{"compound": "ordered ScSe₀.₅S₀.₅", "space_group": "No. 160", "method": "PET-OMat-S (machine-learned potential)", "lowest optical-branch frequency at the BZ center (negative for an imaginary mode) [cm^-1]": 158.5}
{"compound": "L10 NiFe", "space_group": "No. 123", "system": "-1.5% strain applied along the [100] axis", "method": "EAM (force field)", "lowest optical-branch frequency at the BZ center (negative for an imaginary mode) [cm^-1]": 365.3}